Computed values

| Formula | Space group | Theory | Shear modulus G [GPa] | Young's modulus [GPa] |
|---|---|---|---|---|
| Ti7W8 | P42/mnm | DFT-r2SCAN | 60 | 164 |
| TaMo2 | Fd-3m | r2SCAN+rVV10 | 62 | 172 |
| LiCaMgSiN3 | C2/m | DFT-r2SCAN | 72 | 178 |
| MgZn4Te5 | I-4 | r2SCAN+rVV10 | 22 | 57 |
| Li2CdSnS4 | I-4 | DFT-r2SCAN | 16 | 43 |
| BaIn2P2 | P21/m | r2SCAN+rVV10 | 30 | 73 |
| Ba2YReO6 | Fm-3m | DFT-r2SCAN | 69 | 180 |
| Mg2Ge2As3P | C2 | r2SCAN+rVV10 | 30 | 78 |